Simulation summary

Task: estimate the BLYP+D3(BJ) result for GaB4As3PSb (P1) (at 3 GPa) (remark: doubtful).
Answer: m<sub>e</sub>* 0.32 m₀

Q: What does r2SCAN+D3(BJ)+SOC give for La4SiGe3 (Cm)?
A: The density of states N(E) averaged over approximately E<sub>F</sub> ± 0.2 eV is 0.799 states/eV per atom.

Q: What does r2SCAN+D3(BJ)-ATM give for monoclinic C<sub>7</sub>H<sub>4</sub>BrNSe (P2<sub>1</sub>, monoclinic)?
A: The formation energy per atom is 0.07 eV atom⁻¹.

Q: What does r2SCAN+rVV10 give for tetragonal Ag<sub>2</sub>MoTe<sub>4</sub> (I-42m, tetragonal)?
A: The compression modulus is 23 GPa.

Task: estimate the HSE06 hybrid DFT result for ScAuLiAl (F-43m).
Answer: lowest ω<sub>opt</sub>(Γ) (< 0 if imaginary) 176.2 cm-1

Q: What does DFT (PBEsol) give for CoNi2 (P-3m1) (remark: without LO-TO splitting)?
A: The maximum zone-center phonon frequency (no LO-TO splitting) is 281 cm-1.

Task: estimate the PBEsol0 result for tetragonal Cu<sub>3</sub>Se<sub>2</sub>Te<sub>2</sub>V (I-4m2, tetragonal) (remark: doubtful: it includes the strain energy of another functional's geometry).
Answer: total-energy difference E − E(ordered Cmm2) 5.437 meV atom⁻¹

Q: What does PET-OMat-S (machine-learned potential) give for orthorhombic Hg<sub>4</sub>PbSeTe<sub>4</sub> (Imm2, orthorhombic)?
A: The formation energy per atom is -0.19 eV atom⁻¹.